Simulation summary

When trigonal Ba₃Hf₂ZrO₉ in P3̄m1 is calculated with r2SCAN, the C11 is 306 GPa, the C12 is 95.3 GPa, the C13 is 104 GPa, the C33 is 297 GPa, the C44 is 114 GPa and the C14 is -12.7 GPa.